First-principles data

ScVO₄(100) with a CdZnTe₂(100) [zincblende (110)] overlayer by r²SCAN+rVV10 => work of separation (WoS) 0.53 J/m2, smallest cross-interface atomic separation 2.36 Å, interfacial dipole shift 0.08 eV
W(110) on Ta-ended Ta2N(0001) (ε-Fe2N structure) by r²SCAN+rVV10 => interfacial cleavage energy 6.84 J/m2, W_ad (capped at 2γ_metal) 6.84 J/m2, Young contact angle θ_Y 42 degrees, interfacial distance 2.27 Å